DFT results

At the HSE06 level, Na₂Ca₃I₈ (R3̄m) shows a static dielectric constant of 6.6. According to PBE0, Sr₁₂Al₁₄O₃₃ (P1) has a static dielectric constant of 6.8. At the HSE06 level, Ba₂LaTaO₆ (C2/m) shows a static dielectric constant of 40.7. Experiment gives Ba(La0.5Ta0.5)O3 (alloy) a static permittivity of 27.1 (ceramic, at 8.7 GHz). According to r2SCAN+U+rVV10, with HSE06's ε∞, Fe7Ti5O18 (P1) has a static dielectric constant of 21.7. According to r2SCANh, CaTi₂SnO₆ (Amm2) has a static dielectric constant of 18.0. According to r2SCANh, Nd₃GaO₆ (Cmc2₁) has a static dielectric constant of 13.8. According to HSE06, Ba₃SiO₅ (I4/mcm) has a static dielectric constant of 28.0. According to r²SCAN, Li₁₁TiBi₅ (Cm) has a static dielectric constant of 18.8. At the r2SCANh level, GeSiS₄ (I4̄) shows a static dielectric constant of 7.3. According to r2SCANh, Mg₂CdSe₃ (Cc) has a static dielectric constant of 7.4. At the r²SCAN level, zinc-blende BePo shows a static dielectric constant of 9.8. According to r²SCAN, Zn(N₃)₂ (C2) has a static dielectric constant of 5.0. According to r2SCAN+U, with HSE06's ε∞, Mn2FeCr3O8 (R-3m) has a static dielectric constant of 10.8. According to HSE06, BaPbAl₄O₈ (Imm2) has a static dielectric constant of 18.3. According to r²SCAN, scheelite-type ThGeO₄ has a static dielectric constant of 18.8. According to HSE06, Ba₃Mo₂O₉ (C2/c) has a static dielectric constant of 43.9. According to r2SCAN+rVV10, Bi₂TiO₅ (Cmc2₁) has a static dielectric constant of 34.1. According to HSE06, ZnPt₃O₆ (Cmmm) has a static dielectric constant of 12.8. According to r²SCAN, Sr₂Zn₂As₃ (C2/m) has a static dielectric constant of 18.7. According to r2SCANh, Er₃Al₅O₁₂ (Ia3̄d) has a static dielectric constant of 11.0. According to r2SCAN+rVV10, ternary skutterudite Ge₃Ir₂Se₃ (R3̄) has a static dielectric constant of 18.9. According to r²SCAN, Ti₃Sn₇O₂₀ (Cmmm) has a static dielectric constant of 21.8. At the r²SCAN level, Y9Al5S21 (R3) shows a static dielectric constant of 15.5. At the r2SCANh level, InB₃O₆ (C2) shows a static dielectric constant of 5.3.